Simulation summary

SrLa2WO7 (P21/c) by DFT-r2SCAN -> per-atom electron population of the occupied O(2p) states 4.9, barycentre of the filled part of the O 2p band referenced to the valence band edge Ev -1.90 eV